Calculated properties

We ran DFT-r2SCAN on YIrGe2 [Immm] and found that its imaginary part of the interband dielectric function at 0.5 eV is 44, its imaginary part of the interband dielectric function at 0.75 eV is 26, its imaginary part of the interband dielectric function at 1 eV is 23, its imaginary part of the interband dielectric function at 1.25 eV is 19, its imaginary part of the interband dielectric function at 1.5 eV is 15 and its imaginary part of the interband dielectric function at 2 eV is 14.